{"formula": "Ag1 Pd1 Sc1(110) slab", "sg": "No. 107", "case": "9.7 Å thick", "xc": "HSE", "remark": "doubtful", "N(E) within ~0.2 eV of E_F [states/eV per atom]": 0.368}
{"formula": "Ba1 Ge2 Mn2(101) slab", "sg": "No. 139", "case": "11.5 Å thick", "xc": "HISS", "calculated energy band gap [eV]": 0.00}